First-principles data

- AgCuBr2 (P-42m): r²SCAN+rVV10 theoretical density 5.79 g/cm³, ΔE vs. competing phases 74 meV atom⁻¹, atomization energy per atom 2.89 eV/atom